- CH₂CH₂CH₂CH₂CH₂ ring adsorbed on Rh(100): optB88-vdW//rev-vdW-DF2 (remark: the same calculation in rev-vdW-DF2 missed its lab check) surface binding energy of the adsorbate, Eb (negative if bound) -0.75 eV, formation energy ΔEf with respect to gaseous CH₄ and H₂ 2.73 eV
- Zr(NMe2)4 adsorbed on bare α-quartz SiO2(0001), closed by siloxane bridges, coverage 0.70 per nm², intact: ωB97M-V//r2SCAN+rVV10 (remark: not checked against measurements) adsorption energy, negative when adsorption is favourable -0.72 eV
- NH3 adsorbed on Mo(110) precovered with 6.2 I per nm², 1.12 nm² cell: r2SCAN+rVV10//rev-vdW-DF2 (remark: the same calculation in rev-vdW-DF2 missed its lab check on clean surfaces) surface binding energy of the adsorbate, Eb (negative if bound) -0.96 eV, weakening of adsorption relative to the clean surface (positive if weaker) 0.26 eV
- O3 adsorbed on fluorinated rutile GeO2(110), with 5.6 terminal F and 5.6 bridging F per nm², coverage 0.93 per nm², intact: r2SCAN+rVV10 (remark: not checked against measurements; depends on the slab's thickness) adsorption energy, negative when adsorption is favourable -0.28 eV
- adsorbed RhCl₃ on RhAl(110) (mixed Al/Rh termination, CH₃ precoverage 7.9 nm⁻²), 1.01 nm² cell: r2SCAN+rVV10//rev-vdW-DF2 (remark: the same calculation in rev-vdW-DF2 missed its lab check on clean surfaces; an adsorbed state may be short-lived) surface binding energy of the adsorbate, Eb (negative if bound) -2.61 eV
- CH₃CH₂OH adsorbate on Ru(0001) predosed with 1.3 dmbd per square nanometre, 1.59 nm² cell, dmbd: 2,3-dimethylbutadiene: RPBE//rev-vdW-DF2 (remark: the same calculation in rev-vdW-DF2 missed its lab check on clean surfaces) surface binding energy of the adsorbate, Eb (negative if bound) 0.12 eV
- SiH₂Cl₂ on GaAs(100) (2×2) with As dimers each bearing a single H, coverage 0.78 per nm², intact: RPBE-D3//r2SCAN+rVV10 (remark: not checked against measurements) adsorption energy, negative when adsorption is favourable -0.39 eV
- SiH₂I₂ on Si-terminated tetragonal WSi₂(112) with 6.4 CH nm⁻² preadsorbed, 1.24 nm² cell: optB88-vdW//rev-vdW-DF2 (remark: the same calculation in rev-vdW-DF2 missed its lab check on clean surfaces; the surface itself rearranges) surface binding energy of the adsorbate, Eb (negative if bound) -0.73 eV, weakening of adsorption relative to the clean surface (positive if weaker) -0.03 eV
- CO on clean Ag(111), coverage 0.87 per nm², intact: r2SCAN+rVV10 (remark: this method missed its lab check) adsorption energy, negative when adsorption is favourable -0.37 eV
- atomic Cl adsorbed on Si-terminated CoSi2(111) precovered with 4.0 (Cp) per nm², 1.49 nm² cell: rev-vdW-DF2 (remark: this method missed its lab check on clean surfaces; the surface itself rearranges; the layer rearranges into a lower form than its reference) surface binding energy of the adsorbate, Eb (negative if bound) -3.37 eV
- adsorbed H₂O₂ on Ir(111) with preadsorbed Cl at 7.8 atoms/nm², 1.03 nm² cell: rev-vdW-DF2 (remark: this method missed its lab check on clean surfaces; the layer rearranges into a higher form than its reference, and a lower one may exist; the search may have missed a lower arrangement of the layer) surface binding energy of the adsorbate, Eb (negative if bound) -0.60 eV, weakening of adsorption relative to the clean surface (positive if weaker) 0.06 eV
- Sn(NMe2)4 adsorbed on Ge(100)-(2×1), with one H on each dimer atom, coverage 0.78 per nm², intact: r2SCAN+rVV10 (remark: not checked against measurements; at best metastable, as a reacted form is lower in r2SCAN+rVV10) adsorption energy, negative when adsorption is favourable -0.72 eV
- SiF4 adsorbed on Si-terminated IrSi(011) (axes b < a < c) precovered with 10.2 F per nm², 1.57 nm² cell: RPBE//rev-vdW-DF2 (remark: the same calculation in rev-vdW-DF2 missed its lab check on clean surfaces; the surface itself rearranges; the layer rearranges into a lower form than its reference; the layer has a lower arrangement that the search missed; the search may have missed a lower arrangement of the layer; may include a further rebuilding of the surface) surface binding energy of the adsorbate, Eb (negative if bound) 0.07 eV, weakening of adsorption relative to the clean surface (positive if weaker) -0.03 eV
- Mo(CO)₆ on clean Al(111), coverage 0.91 per nm², intact: r2SCAN+rVV10 (remark: this method missed its lab check; at best metastable, as a reacted form is lower in r2SCAN+rVV10) adsorption energy, negative when adsorption is favourable -0.36 eV
- AlN(0001) with three F for every four top Al atoms and adsorbed CO, coverage 1.00 per nm², intact: HSE06-D3//r2SCAN+rVV10 (remark: not checked against measurements; the slab has an unscreened polarization field; a bond of the surface opens) adsorption energy, negative when adsorption is favourable -1.12 eV
- acetylacetone (enol) adsorbed on bare anatase TiO2(001), coverage 0.78 per nm², intact: rev-vdW-DF2//r2SCAN+rVV10 (remark: the real surface's reconstruction is left out; the surface is metastable, as it has a lower form; at best metastable, as a reacted form is lower in r2SCAN+rVV10; a bond of the surface opens) adsorption energy, negative when adsorption is favourable -1.97 eV
- N₂O on the fluorinated rutile SnO₂(110) surface carrying 4.7 terminal and 4.7 bridging F atoms per nm², coverage 0.78 per nm², intact: RPBE-D3//r2SCAN+rVV10 (remark: not checked against measurements; depends on the slab's thickness) adsorption energy, negative when adsorption is favourable -0.19 eV
- hexafluoroacetylacetone (enol) adsorbed on bare monoclinic HfO2(001), coverage 0.95 per nm², intact: RPBE-D3//r2SCAN+rVV10 (remark: not checked against measurements; the surface is metastable, as it has a lower form; at best metastable, as a reacted form is lower in r2SCAN+rVV10; a bond of the surface opens) adsorption energy, negative when adsorption is favourable -1.91 eV
- MoO₂Br₂ adsorbed on a silicon-terminated Mo₃Si(110) slab precovered with 11.8 oxygen atoms per nm², 1.35 nm² cell: RPBE//rev-vdW-DF2 (remark: the same calculation in rev-vdW-DF2 missed its lab check on clean surfaces; the surface itself rearranges; the layer rearranges into a higher form than its reference, and a lower one may exist; the layer has a lower arrangement that the search missed) surface binding energy of the adsorbate, Eb (negative if bound) 0.11 eV
- N₂ on the (111) face of fluorinated bixbyite Y₂O₃ with 3.1 bridging F/nm², coverage 0.52 per nm², intact: r2SCAN+rVV10 (remark: not checked against measurements) adsorption energy, negative when adsorption is favourable -0.30 eV
- PH3 adsorbed on hydroxylated α-Al2O3(1-102), with 4.1 terminal OH and 4.1 bridging OH per nm², coverage 0.82 per nm², intact: r2SCAN+rVV10 (remark: not checked against measurements) adsorption energy, negative when adsorption is favourable -0.95 eV
- NF₃ adsorbed on the clean InP(110) surface, coverage 0.68 per nm², intact: r2SCAN+rVV10 (remark: this method missed its lab check; at best metastable, as a reacted form is lower in r2SCAN+rVV10) adsorption energy, negative when adsorption is favourable -0.27 eV
- MeOH adsorbed on hydroxylated monoclinic ZrO2(-111), with 2.3 terminal OH, 2.3 bridging OH and 2.3 H2O per nm², coverage 0.75 per nm², intact: HSE06-D3//r2SCAN+rVV10 (remark: not checked against measurements) adsorption energy, negative when adsorption is favourable -1.11 eV
- Ru(EtCp)2 adsorbed on bare GaN(10-10), coverage 0.55 per nm², intact: HSE06-D3//r2SCAN+rVV10 (remark: not checked against measurements; partly dissociated, with a bond stretched by over 18%) adsorption energy, negative when adsorption is favourable -2.21 eV
- aniline adsorbed on bare Cu(110), coverage 0.93 per nm², intact: vdW-DF2 (remark: the same calculation in r2SCAN+rVV10 missed its lab check) adsorption energy, negative when adsorption is favourable -0.84 eV
- BCl3 adsorbed on amorphous Si3N4 with 4.3 F and 4.3 NH per nm², coverage 0.86 per nm², intact: r2SCAN+rVV10 (remark: not checked against measurements; one small patch, and a learned potential made the glass; the surface is metastable, as it has a lower form) adsorption energy, negative when adsorption is favourable -1.03 eV
- RhCl(CO)₂ adsorbed on Si-terminated MnP-type RhSi(011) (axes b < a < c) precovered with 12.6 H per nm², 1.58 nm² cell: r2SCAN+rVV10//rev-vdW-DF2 (remark: the same calculation in rev-vdW-DF2 missed its lab check on clean surfaces; the layer rearranges into a higher form than its reference, and a lower one may exist; it may split as it lands) surface binding energy of the adsorbate, Eb (negative if bound) -2.58 eV, weakening of adsorption relative to the clean surface (positive if weaker) 1.25 eV
- H₂ on the Ni-terminated (100) surface of δ-Ni₂Si (axes b < a < c) bearing 2.9 PF₃ species per nm², 1.05 nm² cell: RPBE//rev-vdW-DF2 (remark: the same calculation in rev-vdW-DF2 missed its lab check on clean surfaces) surface binding energy of the adsorbate, Eb (negative if bound) -0.30 eV, weakening of adsorption relative to the clean surface (positive if weaker) 0.08 eV
- Al(CH₃)₂Cl_ad on the CoAl(110) facet terminated by both Al and Co in the presence of 14.3 preadsorbed aluminum atoms per nm², 0.91 nm² cell: rev-vdW-DF2 (remark: this method missed its lab check on clean surfaces; it may split as it lands) surface binding energy of the adsorbate, Eb (negative if bound) -1.64 eV
- adsorbed CH₃C(CH₃)NH on Al-terminated Ni₂Al₃(101̄1): rev-vdW-DF2 (remark: this method missed its lab check) surface binding energy of the adsorbate, Eb (negative if bound) -2.30 eV, E_form (ref. CH₄(g), NH₃(g), H₂(g)) 0.83 eV
- Ni(tmeda)Cl2 adsorbed on Ni/Si-terminated NiSi(111) precovered with 7.8 Ni per nm², 1.54 nm² cell, tmeda: tetramethylethylenediamine: optB88-vdW//rev-vdW-DF2 (remark: the same calculation in rev-vdW-DF2 missed its lab check on clean surfaces; an adsorbed state may be short-lived; it may split as it lands) surface binding energy of the adsorbate, Eb (negative if bound) -2.91 eV
- SiHCl3 adsorbed on Si-terminated tetragonal MoSi2(112) precovered with 3.6 (Cp) per nm², 1.65 nm² cell: RPBE//rev-vdW-DF2 (remark: the same calculation in rev-vdW-DF2 missed its lab check on clean surfaces; the search may have missed a lower arrangement of the layer) surface binding energy of the adsorbate, Eb (negative if bound) 0.27 eV